[r²SCAN] hexagonal Ti4AuC2P (space group P-6m2): Vzz at the Au nucleus = -30.3 ×10²¹ V/m², η of the EFG at Au = 0.00, magnitude of the Au quadrupole coupling constant = 401 MHz, Au NQR frequency ν_NQR (highest line) = 200 MHz, Vzz at the C nucleus = 0.12 ×10²¹ V/m²
[r²SCAN+rVV10 with HSE06 band edges] Fm-3m PbS(110) on I4/mcm BaTe2(101) (remark: this method missed its lab check): ΔEv (film relative to the substrate) = 0.05 eV, ΔEc (film relative to the substrate) = -0.70 eV
[r²SCAN] orthorhombic OsB2: Vzz at the Os nucleus = -9.10 ×10²¹ V/m², η of the EFG at Os = 0.94, magnitude of the Os quadrupole coupling constant = 189 MHz, Os NQR frequency ν_NQR (highest line) = 108 MHz
[HSE06 with spin–orbit coupling] LaRhTeO6 (space group P-31c), electrons: Seebeck coefficient (1e+18 cm⁻³ doping, 600 K) = -794 μV/K, Seebeck coefficient (1e+19 cm⁻³ doping, 600 K) = -596 μV/K, Seebeck coefficient (1e+20 cm⁻³ doping, 600 K) = -397 μV/K, Seebeck coefficient (1e+21 cm⁻³ doping, 600 K) = -196 μV/K
[r²SCAN with HSE06 band edges] monoclinic YOF (space group P21/c), V(F) defect, in the growth that favours it most (remark: further charges may be stable): defect formation energy at the valence band maximum (q = 0) = 0.70 eV
[r²SCAN] tetragonal Sr2Ag4AuGa3 (space group P-4m2): Vzz at the Au nucleus = 6.68 ×10²¹ V/m², η of the EFG at Au = 0.00
[r²SCAN+rVV10 shifted to the HSE06 gap] triclinic C30H8F10N4 (space group P-1): optical absorption coefficient for vertical transitions at a wavelength of 589 nm = 7.0 per μm
[r²SCAN+rVV10 with HSE06 band edges] WO(P2O7) (space group C2/m), Sb on W's site, in the growth that favours it most: midgap formation energy = 2.33 eV
[r²SCAN+rVV10] triclinic NaAuI6 (space group P-1): Vzz at the Au nucleus = 10.1 ×10²¹ V/m², η of the EFG at Au = 0.36
[r²SCAN] orthorhombic BaB2S3O13 (space group Pnma), at 300 K: lattice heat conductivity = 1.8 W/mK, lattice thermal conductivity κ_pure of isotopically pure material = 1.8 W/mK, lattice thermal conductivity at a crystallite size of 100 nm = 1.5 W/mK, thermal diffusivity α (lattice only) = 0.93 mm²/s, specific-heat-weighted anharmonic phonon linewidth in percent of frequency = 1.8
[r²SCAN] orthorhombic La2Mg4PtAu (space group Amm2), 197Au Mössbauer parameters: QS(Au) = 3.23 mm/s, Vzz at the Au nucleus = 29.7 ×10²¹ V/m², η of the EFG at Au = 0.39
[r²SCAN] orthorhombic Pd3Au2Sn8 (space group Cmmm), 197Au Mössbauer parameters: QS(Au) = 0.30 mm/s, Vzz at the Au nucleus = 2.59 ×10²¹ V/m², η of the EFG at Au = 0.67
[r²SCAN with spin–orbit coupling] orthorhombic TiCo5 (space group Cmmm): orbital magnetic moment of titanium with spins along the b axis = -0.016 Bohr magnetons, orbital moment of Ti for a-axis magnetisation = -0.018 Bohr magnetons
[PBEsol] tetragonal LaCoPO (space group P4/nmm): N(EF) for minority spin = 0.10 per eV per atom
[r²SCAN] LaPt2Zn (space group R-3m): Vzz at the Pt nucleus = 17.7 ×10²¹ V/m², η of the EFG at Pt = 0.00
[r²SCAN] cubic Yb2RuH6 (space group Fm-3m), at 300 K: heat-carrier mean free path (median) = 39 nm, κ-weighted median phonon relaxation time = 18 ps